compound	system	method	remark	C_Q (e²qQ/h) of ⁷¹Ga [MHz]
amorphous InGaZnO4	Ga atom (bonded to 4 O; 3.68 Å from the defect) at an O vacancy (charge +2; the missing O was bonded to 2 In and 1 Ga; nearest metals In at 2.3 Å, Ga at 2.9 Å, In at 3.0 Å, Ga at 3.7 Å and Ga at 3.8 Å)	HSE06 on r²SCAN geometries	such values missed their lab check; a learned potential made the glass	-9.9